First-principles data

| Crystal | Space group | Functional | Density of states at the Fermi level with spin-orbit coupling [per eV per atom] |
|---|---|---|---|
| CoCuSc₂Sn₂ | P3m1, No. 156 | r²SCAN | 0.46 |
| GaPtTi₆ | Pm3̄, No. 200 | r²SCAN | 1.07 |